First-principles data

a single rhenium atom on free-standing graphene with a V2(555-777) defect was studied in HSE06+rVV10 on r2SCAN+rVV10 geometries (remark: the same calculation in r2SCAN+rVV10 missed its lab check), where its depth of the deepest binding site below the free-atom energy (positive if bound) equals 1.66 eV, its ΔETS for atom permeation, referenced to the gas-phase atom equals 0.11 eV, its energy change from an adatom on the pristine sheet to the most stable site equals -1.65 eV and its ΔETS for passing through the sheet (ref. adatom on pristine sheet) equals 0.11 eV. Within r2SCAN+rVV10//rev-vdW-DF2, the reaction Al(acac)I2* → AlI2* + acac* on Al-terminated Ni2Al3(10-11) (acac: acetylacetonate) (remark: this method puts whole depositions too far uphill) is found to have a ΔE_rxn (species adsorbed separately) of 0.28 eV. Within DFT-r2SCAN, a defect pair of a silicon-for-aluminum substitution and a sulfur-for-nitrogen substitution in wurtzite AlN (in the q = 0 charge state) (remark: such values missed their lab check) is found to have an average initial-state N 1s core-level shift (CLS, binding-energy scale) from pristine bulk for 2 atoms in the shell 2.1 Å from the defect center, lower in value of the shell's 2 environments of 0.08 eV, an initial-state N 1s core-level binding energy shift relative to the pristine crystal for an atom 2.1 Å from the defect center (higher value of 2 inequivalent site types at that distance) of 0.45 eV, a defect-induced change in the 1s binding energy of one nitrogen atom 3.0 Å from the center of the defect (initial-state model, relative to the perfect crystal) of -0.07 eV, an initial-state ΔEB(N 1s), defective minus perfect crystal, for a single atom 4.2 Å from the defect centre (lower signed value of 2 site types there) of -0.61 eV and a nitrogen 1s initial-state chemical shift in binding energy, referenced to the perfect lattice and averaged over the 2 atoms in the higher-valued of 2 distinct sets lying 4.2 Å from the centre of the defect of -0.24 eV. Within transition-state theory on r2SCAN+rVV10, the reaction O-Mn(iPr-amd)* + H2S → O-Mn(SH)* + HiPr-amd (co-reactant's ligand exchange; following O-H* + Mn(iPr-amd)2 → O-Mn(iPr-amd)* + HiPr-amd; the grafted Mn is bonded to one O and one OH of the surface; iPr-amd = N,N'-diisopropylacetamidinato) on α-cristobalite SiO₂(101) surface with a single-silanol density of 4.9 nm⁻² (surface supercell of 1.63 nm²) (remark: this method missed its lab check on barriers; a barrierless path may exist; a lower path may exist; the products lie above the transition state) is found to have a log10 k (s⁻¹) for barrier crossing from the adsorbed state, 400 °C of 11.2. Within ωB97M-V/C-PCM//B3LYP-D4, the aqueous cleavage of the Si-O bond of Si(OH)2-O in the ring Si(OH)2O(SiH2O) (a cluster model of strained SiO2) by HF with H3PO4 (3 further explicit waters, etchant at 1 mol/L, its parts already together, associative path) (remark: this method missed its lab check; the change with temperature is unreliable) is found to have a decadic logarithm of the Eyring–Polanyi rate per bond in s⁻¹ at 80 °C with the pre-formed etchant complex at 1 mol dm⁻³ of 7.9 and a decadic logarithm of the Eyring–Polanyi rate per bond in s⁻¹ at 160 °C with the pre-formed etchant complex at 1 mol dm⁻³ of 7.0. Within r2SCAN+rVV10, the reaction Si-O + CH3OH → Si-OCH3 + H-O of one molecule with one Si-O bond in OSG network (SiCOH) of composition Si₃₂C₁₆O₄₈H₃₂ whose bridging units are 25% CH₂ (at one 1.64 Å bond picked for a low product, with the attacked Si bonded to 3 O and 1 C, and the leaving O to 2 Si at an angle of 135° to the bond, with the molecule beside it, before it reacts) (remark: the glass is a bond-switching model) is found to have a q_Bader(attacked Si) of 3.15 e, a leaving O Bader charge of -1.63 e, a Bader charge of the oxygen from the molecule of -1.20 e and a Bader charge on the transferred H atom of 0.64 e. Within HSE06 band edges on the r2SCAN+rVV10 line-up, tetragonal-phase (P4mm) PbTiO₃(001) with RuO₂-terminated SrRuO₃(001) top and bottom contacts shorted together (film of 17 cation layers ending in PbO, SrRuO₃ (cubic perovskite) electrodes matched to the film's in-plane lattice, ideal abrupt monodomain model, Ca substituted for every terminal cation at the top interface, polarized away from the bottom interface) (remark: this method missed its lab check; sensitive to spin; a band edge is near the Fermi level in r2SCAN+rVV10, so carriers may spill into the film) is found to have an electron Schottky barrier height with polarization pointing away from the interface of 1.77 eV, a conduction-band offset from the electrode Fermi level (P toward the interface) of 0.47 eV, a depth of the valence-band maximum below the electrode Fermi level (P away from the interface) of 1.09 eV and a Φp (P pointing toward the interface) of 2.39 eV. Within DFT-PBEsol, wurtzite AlN with Y on 16.7% of the cation sites, with the dopants filling whole columns along c (stress-free, Al40Y8N48 cell, uniform polarization reversal through the layered hexagonal structure) is found to have a Ps along c (ΔP/2) of 117.5 μC/cm². the Langmuir–Hinshelwood step CH₃OH* + F* → CH₃O* + HF* on the (211) surface of Ir precovered with 12.8 F per nm² (A = 1.09 nm²) was studied in harmonic transition-state theory on rev-vdW-DF2 (remark: this method missed its lab check on clean surfaces' barriers; the layer rearranges into a higher form than its reference, and a lower one may exist), where its log10 k_fwd (s⁻¹ per site, unit coverages) at 200 °C equals 6.0, its log10 k_fwd (s⁻¹ per site, unit coverages) at 300 °C equals 7.3 and its log10 k_fwd (s⁻¹ per site, unit coverages) at 400 °C equals 8.2. Within PBEsol on HSE06 geometries, a defect pair of a nitrogen self-interstitial and a scandium-for-gallium substitution in wurtzite GaN (P6₃mc) (charge +2, spin 1/2, about Cs symmetry, nucleus: Ga with 4 N at 1.92 to 1.97 Å, 4.68 Å from the atom with the most spin, mean of 2 alike) is found to have a spin density integrated over the atom's Voronoi cell of 0.002 electrons. Within B3LYP-D4/C-PCM, the fifth transition state in the aqueous cleavage of the Si-O bond of SiF3-OAl(OH)2(H2O) (a cluster model of a silicate of Al) by H3PO4 (3 further explicit waters, etchant at 1 mol/L, associative path; at this point: Si-O breaks and H transfer) is found to have a distance between the central Si and the leaving O of 2.851 Å and a magnitude of the imaginary vibrational frequency of 562 cm⁻¹. Within DFT-HSE06, an adsorbed Au atom on free-standing monolayer 2H-WSe₂ under 2% biaxial compressive strain (remark: not checked against measurements) is found to have a formation energy of the neutral defect relative to bulk fcc Au of 2.51 eV. Within DFT-r2SCAN, ZnTe (F-43m) with Na on 1.56% of the Zn sites (2.8×10²⁰ cm⁻³) (periodic array of neutral dopants, at the undoped r2SCAN+rVV10 lattice, no spin-orbit coupling) (remark: not checked against measurements) is found to have a penetration of the Fermi level into the valence band of 0.093 eV and an EC − EF of 1.938 eV. Nb on Al's site in alpha-Al2O3 (R-3c) (charge +1, spin 1/2, about C1 symmetry, nucleus: O with 3 Al at 1.84 to 2.01 Å and 1 Nb at 1.99 Å, 1.99 Å from the atom with the most spin) was studied in r2SCAN on HSE06 geometries, where its ¹⁷O quadrupole coupling constant equals 1.75 MHz and its spin density integrated over the atom's Voronoi cell equals 0.062 electrons. CH₃CH₂I* dissociating to CH₂CH₂I* + H* on Ru(0001) at 1.9 chd/nm² (1.59 nm² cell, chd: 1,3-cyclohexadiene) was studied in harmonic transition-state theory on optB88-vdW//rev-vdW-DF2 (remark: the same calculation in rev-vdW-DF2 missed its lab check on clean surfaces' barriers; only an estimate, as no saddle converged; may be too fast, as any rise to the separated fragments isn't counted; a reactant or product has no intact minimum; further bonds break past the saddle), where its log10(kf/s⁻¹) at 200 °C equals 1.5, its log10(kf/s⁻¹) at 300 °C equals 3.3 and its log10(kf/s⁻¹) at 400 °C equals 4.7. Within DD-r2SCAN, a substitutional palladium dopant in diamond (C) (total magnetic moment 0 μB for q = +2 and 1 μB for q = +1) is found to have a generalized coordinate change ΔQ, charge states +2/+1 of 1.34 amu^½ Å and a peak atomic displacement for the +2/+1 charge-state pair of 0.12 Å. A defect pair of an oxygen antisite on the nitrogen site and an aluminum-for-silicon substitution in sinoite (Si₂N₂O) (charge +1, spin 1/2, about C1 symmetry, nucleus: Si with 1 O at 1.60 Å and 3 N at 1.70 to 1.76 Å, 1.76 Å from the atom with the most spin) was studied in PBEsol on HSE06 geometries, where its spin density integrated over the atom's Voronoi cell equals -0.003 electrons. Within r2SCAN+rVV10 with HSE06 band edges, Si on Te's site in BiSbTe3 (P2/m) (an ordered alloy, on the 2n site with 1 Sb + 2 Bi neighbours at a mean 3.04 Å) (remark: a further charge may be stable; this method missed its lab check) is found to have a most positive stable charge state of 0.00 e and a lower limit of the stable charge states of -2 e. interstitial H near the SiO₂/Al₀.₂₅Ga₀.₇₅N interfaces on both polar faces (N-face (0001̄) Al₀.₂₅Ga₀.₇₅N/amorphous SiO₂ interface 2, 2.4 Å on the a-SiO₂ side, bonded to 1 O in charge state +1, to 1 Ga in charge state -1) was studied in HISS (remark: one site in one model; its depth differs with its charge; the same calculation in HSE06 missed its lab check), where its +1/-1 CTL relative to the Al₀.₂₅Ga₀.₇₅N VBM equals 3.59 eV. an interstitial W in OSG (SiCOH) (a quarter of bridging linkages CH₂) (cell average, taking the minimum-energy configuration from each cell) was studied in r2SCAN+rVV10 on r2SCAN geometries (remark: not checked against measurements; the glass is a bond-switching model), where its (2+/+) charge transition level above the VBM equals 0.75 eV and its (+/0) charge transition level above the VBM equals 1.94 eV. Within HISS, O vacancy with added N near the amorphous HfO₂/amorphous SiO₂ interface (model 2) (at a depth of 0.3 Å in amorphous HfO₂ from interface 1) (remark: one site in one model; a lower structure may be missing; the passivant doesn't stay bonded at the defect; includes a wider rearrangement of the stack; its depth differs with its charge; not checked against measurements) is found to have a binding energy with respect to atomic N (positive = exothermic binding) at EF = EV of amorphous HfO₂ of 6.16 eV. An O atom (bonded to 2 In and 2 Ga at 1.85 to 2.26 Å) in amorphous In-Ga-O with In:Ga = 1:2 (defect-free quenched configuration #8) was studied in LAK on r2SCAN geometries (remark: such values missed their lab check; a learned potential made the glass), where its ¹⁷O quadrupole coupling C_Q (eQV_zz/h) equals 2.79 MHz. A nickel-for-magnesium substitution in periclase (MgO) (charge -1, spin 1/2, about D2h symmetry) was studied in DD-PBE0 on HSE06 geometries, where its spin population summed over all Mg atoms equals -0.01 electrons, its spin population summed over all Ni atoms equals 0.96 electrons and its spin population summed over all O atoms equals 0.05 electrons. Within r2SCAN on r2SCAN+rVV10 geometries, intact adsorbed WCl5 on distorted cubic TaN(100) without adsorbates (coverage 0.65 × 10¹⁴ cm⁻²) (remark: the thin slab distorts; the surface is metastable, as it has a lower form) is found to have a post-adsorption work function φ of 4.68 eV.